Relaxed structures from a DFT study of interstitial Be at the perfect basal screw dislocation in GaN (P63mc)

They can include metastable forms and reference structures, such as a clean host or a free molecule. Learned potentials proposed many of the starting structures, and made any amorphous part.

The defect in the dipole's cell (BeGa288N288, charge -2), relaxed in r2SCAN:
577
Lattice="16.6421 -15.5336 1.5917 16.5744 15.5336 -1.592 0 0 12.7345" pbc="T T T"
N 23.265 7.468 -0.719
Ga 10.373 8.057 -0.607
N 21.409 4.911 -0.47
N 12.215 7.432 -0.464
Ga 21.429 8.107 -0.546
N 21.437 10.056 -0.507
Ga 12.222 10.652 -0.455
Ga 12.219 5.484 -0.421
Ga 17.732 5.512 -0.365
N 17.74 7.461 -0.428
Ga 15.9 8.089 -0.403
N 15.909 10.037 -0.386
Ga 17.744 10.685 -0.395
N 15.9 4.861 -0.339
N 17.745 12.633 -0.308
Ga 15.909 13.266 -0.265
N 12.203 2.256 -0.206
N 17.714 2.274 -0.213
Ga 15.882 2.912 -0.191
Ga 17.73 0.324 0.017
N 15.909 -0.323 0.083
Ga 23.07 0.45 0.073
Ga 12.236 0.311 0.152
N 3.861 2.28 0.224
Ga 29.758 2.915 0.246
Ga 15.929 -2.272 0.267
N 12.248 -2.92 0.369
Ga 21.461 -2.245 0.386
N 10.429 -0.327 0.359
N 25.989 2.256 0.423
Ga 10.414 -2.269 0.518
N 10.407 -5.49 0.642
Ga 7.608 2.9 0.569
N 7.61 4.852 0.628
Ga 26.045 5.523 0.626
Ga 23.326 -4.797 0.723
N 23.332 -2.805 0.78
Ga 6.703 -4.839 0.924
Ga 24.177 2.953 0.883
N 24.215 4.902 0.903
Ga 24.2 8.099 0.858
N 27.031 -5.533 0.975
N 6.693 -2.887 0.956
Ga 9.441 5.478 0.974
N 9.433 7.432 0.972
Ga 27.034 -2.304 1.12
Ga 20.487 5.538 1.127
N 20.498 7.482 1.06
Ga 13.14 8.071 1.134
N 13.151 10.018 1.137
Ga 20.508 10.688 1.104
Ga 4.86 -2.264 1.176
N 27.077 -0.348 1.236
N 9.393 2.243 1.237
N 13.146 4.849 1.191
N 18.654 4.879 1.228
Ga 14.978 5.497 1.243
N 14.981 7.446 1.187
Ga 18.659 8.105 1.157
N 18.667 10.052 1.186
Ga 14.983 10.671 1.207
N 28.874 -2.932 1.25
Ga 6.647 0.355 1.319
N 20.461 2.289 1.265
N 14.986 12.62 1.306
Ga 18.666 13.272 1.291
N 4.841 -0.316 1.403
N 14.963 2.265 1.417
Ga 13.129 2.903 1.375
Ga 18.635 2.927 1.354
N 32.549 -0.32 1.517
Ga 1.157 0.332 1.514
Ga 28.895 0.307 1.467
N 18.634 -0.318 1.639
Ga 20.447 0.333 1.553
Ga 14.986 0.316 1.661
N 15.016 -13.261 1.762
Ga 18.681 -12.608 1.776
N 13.168 -0.328 1.758
N 28.804 2.258 1.82
N 18.695 -10.657 1.929
Ga 15.016 -10.031 1.94
N 15.009 -2.914 1.877
Ga 13.17 -2.276 1.934
Ga 18.692 -2.267 1.87
Ga 9.444 0.315 1.944
Ga 4.795 2.93 1.855
N 13.18 -10.672 2.011
Ga 20.534 -10.016 2.012
N 15.009 -8.082 1.997
Ga 18.696 -7.436 2.013
N 18.702 -5.486 1.989
Ga 15.01 -4.862 1.981
N 20.536 -2.892 1.99
N 6.589 2.244 2.037
Ga 26.985 2.959 1.983
N 20.535 -8.067 2.103
Ga 13.169 -7.447 2.065
N 13.173 -5.5 2.066
Ga 20.543 -4.843 2.071
N 9.467 -8.066 2.23
Ga 9.475 -4.853 2.249
N 9.466 -2.906 2.153
N 26.987 4.883 2.184
Ga 6.663 5.487 2.211
Ga 24.235 -7.454 2.329
N 24.247 -5.497 2.324
Ga 23.162 0.475 2.424
N 7.635 -5.483 2.492
Ga 7.644 -2.252 2.537
Ga 24.335 -2.279 2.475
Ga 23.272 5.506 2.521
N 23.269 7.461 2.468
Ga 26.104 -4.919 2.561
N 23.221 2.429 2.573
N 10.388 4.843 2.603
Ga 10.375 8.05 2.582
Ga 21.433 8.105 2.639
N 26.135 -3 2.67
N 21.414 4.917 2.714
N 12.219 7.431 2.72
N 21.438 10.055 2.678
Ga 12.232 10.635 2.732
N 3.926 -2.896 2.767
N 7.691 -0.312 2.753
Ga 26.297 0.419 2.783
Ga 10.373 2.897 2.826
Ga 21.39 2.973 2.807
N 15.9 4.863 2.844
Ga 12.221 5.483 2.764
Ga 17.731 5.514 2.816
N 17.739 7.462 2.755
Ga 15.899 8.089 2.779
N 15.907 10.038 2.795
Ga 17.743 10.685 2.788
Ga 29.79 -2.279 2.873
N 17.742 12.633 2.873
Ga 15.904 13.264 2.914
Ga 3.907 0.345 3.045
N 12.204 2.256 2.979
N 17.713 2.278 2.97
Ga 15.881 2.914 2.991
N 24.641 -0.47 3.078
N 2.084 -0.313 3.075
N 29.763 -0.331 3.08
Ga 31.593 0.316 3.122
N 21.451 -0.291 3.181
Ga 17.72 0.33 3.205
N 17.757 -13.255 3.348
N 15.906 -0.324 3.27
Ga 12.237 0.311 3.338
Ga 15.924 -12.62 3.372
N 3.859 2.279 3.407
Ga 29.717 2.885 3.44
N 15.933 -10.67 3.523
Ga 17.771 -10.025 3.527
N 17.766 -2.907 3.472
Ga 15.927 -2.273 3.452
N 10.431 -0.328 3.544
N 21.46 -10.652 3.606
Ga 12.255 -10.032 3.625
N 17.771 -8.074 3.599
Ga 15.929 -7.447 3.59
N 15.934 -5.497 3.577
Ga 17.773 -4.856 3.569
N 12.248 -2.923 3.554
Ga 21.498 -2.238 3.571
N 26.044 2.266 3.581
N 12.242 -8.084 3.665
Ga 21.464 -7.446 3.713
N 21.471 -5.496 3.683
Ga 12.245 -4.868 3.664
Ga 10.415 -2.269 3.703
Ga 10.4 -7.448 3.814
N 10.406 -5.498 3.829
Ga 7.608 2.899 3.753
N 7.61 4.85 3.812
Ga 26.055 5.484 3.832
N 23.303 -8.091 3.901
Ga 23.31 -4.876 3.907
N 23.303 -2.93 3.984
Ga 24.205 8.091 4.041
Ga 6.704 -4.841 4.108
N 6.693 -2.889 4.14
Ga 24.228 2.926 4.068
N 24.218 4.878 4.105
N 27.036 -5.54 4.171
Ga 9.443 5.473 4.16
N 9.436 7.424 4.161
N 20.498 7.481 4.244
Ga 27.071 -2.354 4.289
Ga 20.487 5.54 4.307
Ga 13.143 8.067 4.321
Ga 18.659 8.104 4.341
N 13.155 10.012 4.328
Ga 20.508 10.687 4.287
N 28.899 -2.955 4.443
Ga 4.859 -2.265 4.359
N 27.009 -0.419 4.412
N 9.393 2.243 4.42
N 20.457 2.298 4.439
N 13.148 4.849 4.376
N 18.655 4.882 4.411
Ga 14.981 5.495 4.428
N 14.984 7.444 4.372
N 18.666 10.051 4.369
Ga 14.987 10.668 4.394
Be 25.355 -0.396 4.528
Ga 6.646 0.354 4.503
Ga 18.626 2.934 4.534
N 14.996 12.616 4.493
Ga 18.665 13.272 4.473
N 4.84 -0.317 4.585
N 14.968 2.265 4.602
Ga 13.132 2.902 4.56
N 32.538 -0.322 4.683
Ga 1.149 0.33 4.689
Ga 28.774 0.272 4.719
Ga 20.449 0.354 4.691
N 18.655 -0.318 4.808
N 14.987 -13.268 4.946
N 13.173 -0.329 4.945
Ga 14.993 0.317 4.851
Ga 18.679 -12.61 4.959
Ga 18.696 -2.269 5.049
N 28.782 2.225 5.031
Ga 4.795 2.928 5.038
N 18.694 -10.66 5.112
Ga 15.001 -10.042 5.127
N 15.008 -2.915 5.063
Ga 13.17 -2.276 5.118
Ga 9.443 0.315 5.127
N 13.163 -10.694 5.199
Ga 20.532 -10.022 5.197
N 15.004 -8.089 5.182
Ga 18.694 -7.438 5.197
N 18.7 -5.487 5.173
Ga 15.008 -4.864 5.166
Ga 20.541 -4.851 5.248
N 20.536 -2.896 5.163
N 6.589 2.243 5.221
Ga 26.938 2.81 5.236
N 20.532 -8.074 5.291
Ga 13.163 -7.456 5.254
N 13.172 -5.507 5.252
N 9.465 -2.908 5.336
N 9.469 -8.094 5.42
Ga 9.475 -4.855 5.432
N 26.967 4.793 5.396
Ga 6.662 5.484 5.396
Ga 24.241 -7.464 5.52
N 24.256 -5.507 5.522
Ga 24.28 -2.423 5.641
N 7.637 -5.489 5.676
Ga 7.643 -2.253 5.72
N 23.193 2.325 5.734
Ga 23.268 5.51 5.702
N 23.266 7.459 5.652
Ga 26.116 -4.916 5.761
N 24.516 -0.504 5.82
N 10.388 4.84 5.788
Ga 10.377 8.049 5.77
Ga 21.431 8.105 5.823
N 26.139 -2.977 5.881
N 7.69 -0.313 5.936
N 21.415 4.908 5.896
Ga 12.221 5.482 5.948
N 12.22 7.429 5.906
N 17.741 7.46 5.94
N 21.438 10.053 5.861
Ga 12.232 10.641 5.919
N 3.925 -2.897 5.95
Ga 22.994 0.473 5.951
Ga 10.373 2.896 6.01
Ga 21.359 2.98 5.989
N 15.904 4.861 6.03
Ga 17.735 5.513 6.004
Ga 15.901 8.088 5.965
N 15.91 10.036 5.981
Ga 17.745 10.684 5.973
Ga 29.801 -2.29 6.064
N 17.746 12.633 6.058
Ga 15.91 13.265 6.1
Ga 3.905 0.344 6.226
N 12.203 2.255 6.161
N 17.725 2.276 6.155
Ga 15.888 2.911 6.177
N 2.081 -0.313 6.252
N 29.789 -0.343 6.254
Ga 31.609 0.317 6.29
N 21.379 -0.33 6.367
Ga 17.757 0.328 6.396
N 17.752 -13.258 6.528
Ga 15.918 -12.623 6.548
N 15.93 -0.321 6.455
Ga 12.235 0.311 6.52
Ga 15.93 -2.271 6.635
N 3.858 2.278 6.59
Ga 29.729 2.901 6.612
N 15.931 -10.673 6.703
Ga 17.768 -10.026 6.708
N 12.245 -2.924 6.737
N 17.771 -2.902 6.655
N 10.429 -0.328 6.727
N 21.46 -10.655 6.791
Ga 12.225 -10.063 6.812
N 12.231 -8.105 6.849
N 17.769 -8.076 6.782
Ga 15.928 -7.448 6.771
N 15.935 -5.497 6.759
Ga 12.243 -4.87 6.847
Ga 17.773 -4.854 6.753
Ga 21.473 -2.287 6.763
Ga 21.463 -7.447 6.897
N 21.468 -5.494 6.867
Ga 10.413 -2.269 6.885
N 25.939 2.246 6.903
Ga 7.608 2.899 6.937
Ga 10.396 -7.453 6.998
N 10.405 -5.503 7.012
N 7.611 4.851 6.997
Ga 26.036 5.475 7.005
N 23.301 -8.095 7.088
Ga 23.309 -4.889 7.107
Ga 25.662 0.319 7.059
N 23.285 -2.935 7.176
Ga 24.202 8.093 7.226
Ga 6.704 -4.843 7.29
N 6.693 -2.891 7.323
Ga 24.145 2.919 7.331
N 24.184 4.86 7.288
Ga 9.444 5.473 7.344
N 9.438 7.424 7.346
N 27.04 -5.541 7.363
N 20.501 7.474 7.429
Ga 4.859 -2.265 7.542
Ga 27.078 -2.301 7.531
Ga 20.493 5.531 7.502
Ga 13.142 8.069 7.505
Ga 18.661 8.102 7.525
N 13.156 10.014 7.513
Ga 20.509 10.688 7.471
N 28.899 -2.95 7.631
N 9.393 2.243 7.604
N 20.48 2.29 7.633
N 13.147 4.849 7.56
N 18.661 4.876 7.597
Ga 14.979 5.495 7.61
N 14.983 7.444 7.556
N 18.669 10.049 7.553
Ga 14.988 10.669 7.578
Ga 6.646 0.354 7.685
Ga 13.13 2.903 7.742
Ga 18.641 2.925 7.725
N 14.999 12.618 7.678
Ga 18.668 13.273 7.657
N 4.839 -0.317 7.767
N 14.964 2.265 7.781
N 27.174 -0.388 7.911
N 32.547 -0.318 7.862
Ga 1.156 0.332 7.87
Ga 28.91 0.323 7.887
N 18.697 -0.31 8.008
Ga 14.989 0.317 8.025
Ga 20.52 0.355 7.964
N 14.993 -13.267 8.127
Ga 18.678 -12.61 8.139
N 13.17 -0.329 8.123
N 15.007 -2.916 8.243
Ga 18.693 -2.263 8.238
N 28.807 2.27 8.208
Ga 4.795 2.93 8.221
N 18.694 -10.66 8.294
Ga 15.005 -10.037 8.305
Ga 15.008 -4.865 8.347
Ga 13.169 -2.277 8.3
Ga 9.443 0.315 8.311
N 13.17 -10.684 8.378
Ga 20.532 -10.021 8.381
N 15.005 -8.086 8.364
Ga 13.162 -7.458 8.429
Ga 18.694 -7.439 8.38
N 13.171 -5.508 8.432
N 18.699 -5.489 8.356
Ga 20.538 -4.851 8.439
N 20.528 -2.893 8.356
N 6.588 2.243 8.403
Ga 26.972 2.911 8.429
N 20.533 -8.072 8.476
N 9.465 -2.907 8.519
N 9.46 -8.101 8.601
Ga 9.474 -4.854 8.614
N 26.98 4.855 8.572
Ga 6.663 5.487 8.581
Ga 24.243 -7.467 8.706
N 24.259 -5.516 8.704
Ga 24.327 -2.272 8.75
N 24.607 -0.352 8.67
N 23.267 7.462 8.836
N 7.636 -5.488 8.859
Ga 26.106 -4.902 8.942
Ga 7.643 -2.252 8.903
Ga 23.263 5.514 8.896
N 23.201 2.269 8.996
N 10.388 4.842 8.973
Ga 10.373 8.06 8.954
Ga 21.431 8.107 9.007
N 21.438 10.055 9.045
N 26.127 -2.972 9.07
N 3.928 -2.896 9.134
N 7.69 -0.313 9.119
N 21.42 4.891 9.086
Ga 12.219 5.485 9.132
N 12.216 7.434 9.09
N 17.74 7.459 9.122
Ga 15.901 8.087 9.147
Ga 12.229 10.645 9.1
Ga 29.806 -2.278 9.248
Ga 10.373 2.897 9.194
Ga 21.392 2.945 9.202
N 15.9 4.862 9.212
Ga 17.732 5.511 9.185
N 15.911 10.036 9.164
Ga 17.746 10.683 9.156
N 17.75 12.632 9.242
N 12.204 2.255 9.345
N 17.713 2.275 9.331
Ga 15.915 13.265 9.285
N 2.085 -0.312 9.435
Ga 3.909 0.345 9.409
Ga 15.881 2.913 9.357
N 29.837 -0.329 9.457
Ga 31.645 0.323 9.486
N 15.909 -0.324 9.627
N 21.471 -0.314 9.596
Ga 17.728 0.328 9.563
Ga 26.177 0.277 9.602
N 17.757 -13.256 9.71
Ga 15.925 -12.618 9.727
Ga 12.236 0.311 9.702
Ga 23.251 0.403 9.678
N 17.765 -2.908 9.834
Ga 15.927 -2.273 9.817
N 3.861 2.279 9.773
Ga 29.751 2.914 9.798
N 15.933 -10.669 9.884
Ga 17.771 -10.024 9.891
N 15.934 -5.497 9.942
Ga 17.772 -4.857 9.936
N 12.247 -2.924 9.919
Ga 21.484 -2.269 9.946
N 10.429 -0.328 9.909
N 21.461 -10.653 9.975
Ga 12.244 -10.04 9.991
N 12.237 -8.09 10.032
N 17.77 -8.075 9.965
Ga 15.929 -7.446 9.953
N 21.48 -5.487 10.047
Ga 12.244 -4.87 10.028
N 26.027 2.241 10.025
Ga 21.47 -7.44 10.08
Ga 10.414 -2.269 10.068
Ga 7.608 2.899 10.121
Ga 10.397 -7.451 10.175
N 10.405 -5.5 10.193
N 7.61 4.849 10.18
Ga 26.05 5.508 10.19
N 23.303 -8.093 10.274
Ga 23.319 -4.844 10.264
N 23.31 -2.886 10.284
Ga 24.202 8.101 10.41
N 27.032 -5.528 10.547
Ga 6.704 -4.84 10.474
N 6.693 -2.889 10.506
Ga 24.206 2.937 10.496
N 24.216 4.882 10.464
Ga 9.439 5.478 10.525
N 9.428 7.431 10.525
N 20.497 7.476 10.608
Ga 4.859 -2.264 10.726
Ga 27.063 -2.317 10.709
N 13.147 4.849 10.743
Ga 20.485 5.532 10.678
N 14.982 7.446 10.739
Ga 13.141 8.073 10.688
Ga 18.659 8.102 10.708
N 13.155 10.02 10.695
N 18.668 10.05 10.737
Ga 20.508 10.689 10.655
N 28.893 -2.944 10.811
N 9.393 2.242 10.788
N 20.441 2.283 10.809
N 18.652 4.878 10.778
Ga 14.979 5.497 10.794
Ga 14.988 10.668 10.76
Ga 18.668 13.273 10.843
Ga 6.645 0.355 10.87
Ga 13.13 2.903 10.926
Ga 18.623 2.928 10.903
N 14.999 12.616 10.86
N 27.156 -0.389 11.037
N 4.839 -0.316 10.952
N 14.965 2.265 10.966
N 32.568 -0.32 11.056
Ga 1.171 0.334 11.058
Ga 20.438 0.338 11.107
Ga 28.925 0.314 11.076
N 18.627 -0.323 11.164
Ga 14.989 0.316 11.209
N 15.011 -13.261 11.313
Ga 18.682 -12.607 11.322
N 13.17 -0.329 11.307
N 15.008 -2.914 11.428
Ga 18.694 -2.269 11.415
N 28.828 2.264 11.389
Ga 4.795 2.93 11.405
N 18.697 -10.656 11.477
Ga 15.013 -10.031 11.489
N 15.008 -8.082 11.548
N 18.7 -5.491 11.539
Ga 15.009 -4.862 11.531
N 20.532 -2.915 11.527
Ga 13.17 -2.276 11.483
Ga 9.443 0.315 11.495
N 13.177 -10.672 11.561
Ga 20.535 -10.014 11.565
Ga 13.167 -7.45 11.614
Ga 18.696 -7.439 11.563
N 13.172 -5.502 11.616
Ga 20.543 -4.855 11.618
N 24.342 -0.297 11.611
N 6.588 2.244 11.588
Ga 26.995 2.916 11.581
N 20.537 -8.063 11.66
N 9.466 -2.905 11.702
N 26.991 4.862 11.748
N 9.466 -8.077 11.786
Ga 9.475 -4.852 11.797
Ga 6.662 5.489 11.761
Ga 24.235 -7.444 11.888
N 24.242 -5.483 11.883
Ga 24.269 -2.216 11.893
N 7.636 -5.482 12.043
Ga 26.088 -4.88 12.119
Ga 7.643 -2.252 12.087
N 23.173 2.349 12.098
Ga 23.261 5.516 12.069
N 26.081 -2.937 12.237
N 10.386 4.844 12.154
N 3.927 -2.895 12.318
N 7.69 -0.312 12.303
Ga 29.807 -2.286 12.428
Ga 10.373 2.898 12.377
Ga 21.371 2.965 12.355
Ga 26.021 0.326 12.487
N 2.086 -0.312 12.628
N 29.851 -0.338 12.631
Ga 3.908 0.345 12.597
N 21.278 -0.344 12.689
Ga 31.654 0.324 12.67
N 17.765 -13.254 12.895
Ga 15.935 -12.614 12.915
N 17.77 -2.905 13.02
N 15.938 -10.666 13.069
Ga 17.774 -10.022 13.076
N 17.772 -8.074 13.15
Ga 15.932 -7.443 13.138
N 15.936 -5.494 13.127
Ga 17.775 -4.854 13.119
N 21.461 -10.653 13.157
Ga 12.252 -10.031 13.175
N 12.241 -8.082 13.216
N 21.489 -5.466 13.237
Ga 12.247 -4.865 13.213
Ga 21.474 -7.426 13.266
Ga 10.402 -7.437 13.36
N 23.302 -8.091 13.452
